[DFT-HSE06] V_Se–S_Se vacancy–substitution complex, coplanar, in isolated monolayer 2H-WSe2: most stable charge with Fermi level in mid gap = 0.00 e, highest stable charge = 0.00 e, lowest stable charge = -1 e